Crystal, Space group, System, Theory, Remark, ¹H HFC Axx (principal value of smallest magnitude) [MHz], ¹H principal hyperfine coupling constant (intermediate in magnitude) [MHz], ¹H principal hyperfine coupling constant (largest in magnitude) [MHz]
low quartz (silica), -, "(C_O–Hᵢ) defect complex, charge 0, spin 1/2, about C1 symmetry, nucleus: H with 1 C at 1.08 Å, part of the defect, 1.08 Å from the atom with the most spin", hybrid DFT (HSE06), -, -20.9, -53.9, -91.1
monoclinic HfO2, P21/c, "N on O's site next to interstitial H, charge -1, spin 1/2, on the O site with 3 Hf at a mean 2.08 Å, about C1 symmetry, nucleus: H with 1 N at 1.03 Å and 2 Hf at 2.39 to 2.48 Å, part of the defect, 2.39 Å from the atom with the most spin", hybrid DFT (HSE06), this charge is never the stable one, 4.34, 5.03, 10.3
beta-silicon nitride, -, "(Ge_Si–Hᵢ) defect complex, charge 0, spin 1/2, about Cs symmetry, nucleus: H with 1 N at 1.00 Å, part of the defect, 2.36 Å from the atom with the most spin", hybrid DFT (HSE06), this charge is never the stable one, -1.04, -1.64, 3.40